Calculated properties

1. CsRbLiAlH$_{6}$ (space group P3m1): GGA-PBEsol (remark: without LO-TO splitting) highest Γ-point phonon frequency 1438 cm⁻¹
2. LiZrPtGa (space group F-43m): LAK electron effective mass m* 1.70 mₑ
3. Al2Tl2SSe3 (space group P3m1), -1% biaxial strain in the (0001) plane: GGA-PBEsol strain energy per atom 1.612 meV atom⁻¹, mean in-plane stress σ$_{∥}$ (positive = tensile) -1.172 GPa
4. HfZrTi2Ni4Ge4 (space group Pm), +1.12% shear strain between [010] and [001]: r²SCAN strain energy per atom 0.565 meV atom⁻¹, shear stress 1.030 GPa
5. IrPd (space group R-3m): HISS volume per atom 14.1 Å³ per atom
6. InPSSe3 (space group P1): DFT-LDA (remark: doubtful: it includes the strain energy of another functional's geometry) enthalpy of formation -0.26 eV/atom
7. Ba2SrMgS4 (space group P2/m): MACE-MPA-0 (machine-learned potential) volume per atom 28.1 Å³ per atom
8. CaZr$_{2}$Ir$_{2}$ (space group I4/mmm), -1.5% (001) biaxial strain: HSE volume per atom 22.0 Å³ per atom
9. SiGe$_{9}$ (space group Cm): HSE calculated band gap 0.87 eV
10. Sc$_{2}$HfS$_{4}$ (space group Cmmm): MACE-MPA-0 (machine-learned potential) bulk modulus B 74 GPa
11. In$_{3}$Ga$_{2}$N$_{5}$ (space group Imm2): r²SCAN mass density 6.675 g/cm3, mean nearest-neighbour distance 2.015 Å, unit-cell parameter a 3.374 Å, lattice parameter b 16.93 Å, unit-cell edge length c 4.824 Å, mean distance between the nitrogen site and the 4 closest atoms 2.080 Å
12. InBiTa2O8 (space group P-1): r²SCAN mean In–neighbor distance (7 nearest neighbors) 2.317 Å
13. Ag$_{2}$HfCl$_{6}$ (space group P-31m): r2SCAN+D3(BJ) volume per atom 25.3 Å³ per atom
14. MgAuAgIn (space group F-43m): MS-B86bl volume per atom 18.6 Å³ per atom
15. ScInN$_{2}$ (space group P4/nmm), +1.5% (001) biaxial strain: SevenNet-0 (machine-learned potential) strain energy per atom 4.627 meV atom⁻¹, mean in-plane stress σ$_{∥}$ (positive = tensile) 3.913 GPa
16. Lu$_{2}$YAlO$_{6}$ (space group R-3): GGA-PBEsol calculated band gap 3.94 eV
17. La$_{2}$Zn$_{4}$AlGa$_{3}$ (space group C222): GGA-PBEsol calculated band gap 0.00 eV
18. NbIrPb (space group F-43m): GGA-PBEsol Poisson's ratio (Hill) 0.349, speed of sound (longitudinal, polycrystalline) 4.359 km/s, transverse elastic wave velocity in the polycrystal 2.098 km/s, θ$_{D}$^el 257.1 K
19. V7Cu (space group Im-3m): GGA-PBEsol volume per atom 12.7 Å³ per atom
20. LaMgNi2Ga2 (space group P-3m1), at 3 GPa: BLYP near-Fermi-level density of states (DOS, window half-width ≈ 0.2 eV) 0.644 states/eV per atom
21. GaPSSe$_{3}$ (space group P1), +1.5% (001) biaxial strain: r²SCAN strain energy per atom 0.716 meV atom⁻¹, mean in-plane stress σ$_{∥}$ (positive = tensile) 0.294 GPa
22. Sr$_{2}$Sn (space group Fm-3m), at the lattice parameters of Sr$_{2}$Ge: r²SCAN mean nearest-neighbour distance 3.311 Å, mean distance between the tin site and the 8 closest atoms 3.311 Å
23. Ag2Al2STeSe2 (space group C2), -0.5% biaxial strain in the (001) plane: GGA-PBEsol (remark: doubtful) mean clamped-ion dielectric constant 7.577, n$_{avg}$ (long-wavelength limit, mean over directions) 2.753
24. Sc2AlN3 (space group P-3m1), -0.5% biaxial strain in the (0001) plane: GGA-PBEsol strain energy per atom 0.901 meV atom⁻¹, mean in-plane stress σ$_{∥}$ (positive = tensile) -2.750 GPa